DFT results

formula  symmetry  theory  density of states N(E) averaged over approximately EF ± 0.4 eV [states/eV per atom]
Hf4GaS8  F-43m  DFT (LDA)  0.398